DFT results

r2SCAN run on Ge in Fd-3m, in tension along [100], other stresses relaxed finished: shortest Ge–Ge bond length at peak stress among bonds present in the unstrained crystal = 2.62 Å, maximum Ge-Ge distance at maximum stress among pairs that are neighbors at zero strain = 2.62 Å